PBE0-D3(BJ)//ωB97X-D3(BJ) gives an intermediate of the gas-phase ligand exchange Ta(N(CH3)2)5 + BH3 → TaH(N(CH3)2)4 + BH2N(CH3)2 (singlet, with both the old and the new bonds) (remark: not checked against measurements) a ΔH_298 with respect to the isolated reactants of -183.8 kJ/mol.

PBEsol on r2SCAN geometries predicts that an Li atom occupying an Nb site in amorphous NbN (mean over sites) (remark: not checked against measurements; a learned potential made the glass) has an energy of substitution with Li and Nb chemical potentials taken from the bulk elements of 0.56 eV.

r2SCAN with HSE06 band edges predicts that a N_i center in ZrSiO4 [I41/amd] (remark: a lower state may be missing; the host's gap may be too narrow) has an acceptor ionization energy (-1/0) of 2.94 eV and an E_CBM - E(-1/0) of 3.51 eV.

r2SCAN+rVV10 predicts that Pca2₁ ZrO2 with 12.5% La on cation sites, compensated by vacancies on 3.12% of O sites (clamped to the polar phase's (001) plane at +2% biaxial strain, in its own lowest orientation, one quasi-random Zr28La4O62 cell) (remark: the best-oriented polar phase is strongly distorted) has a Bader charge of La (average) of 2.16 e, a Bader charge of Zr (average) of 2.68 e and a Bader charge of O (average) of -1.35 e.

HSEsol predicts that Hf_Al–v_La in rhombohedral perovskite LaAlO3 (in its lowest form at each charge) (remark: rough, as the host's stress is far from linear; the supercell may bias an open shell's anisotropy; not checked against measurements) has a dΔE_f/dε for (001) in-plane biaxial strain (positive in tension), q = -1, ε_F = 0 at the VBM of -207 meV/%, a strain derivative of the defect formation energy for uniaxial stress along [100] (tensile strain positive), charge state -1, E_F at the VBM, minimum over defect orientations of -184 meV/% and a max. dE_f/dε over orientations (uniaxial stress ∥ [100], tensile ε > 0, q = -1, E_F = E_VBM) of 41 meV/%.

r2SCAN+rVV10//rev-vdW-DF2 gives the splitting of SiH3CH3* into CH3* and SiH3* on the silicon-terminated (10-12) face of TaSi2 already carrying 17.7 adsorbed tantalum atoms per square nanometer (1.53 nm² cell) (remark: the same calculation in rev-vdW-DF2 missed its lab check on clean surfaces' barriers; the layer has a lower arrangement that the search missed; the barrier may be too high, as the path starts above the reactants' lowest state) a TS energy vs. gas-phase reactant of -2.43 eV.

r2SCAN+rVV10 gives the reaction O-H* + MgCp2 → O-Mg(C5H5)* + CpH (first ligand exchange) on hydroxylated monoclinic HfO2(001), with 7.6 bridging OH per nm² (1.06 nm² cell) (remark: this method missed its lab check on barriers; a higher saddle may lie on the way; the path ends above the lowest product, and the step's own rise may be far lower) an overall activation energy, largest rise from any state to a later one, with desorption included of 0.53 eV.

DD-RSH-CAM gives a Bi_Te center in trigonal Te a d_NN(Bi–Te) at q = -1 of 2.96 Å and a Bi dopant offset from the lattice site at q = -1 of 0.19 Å.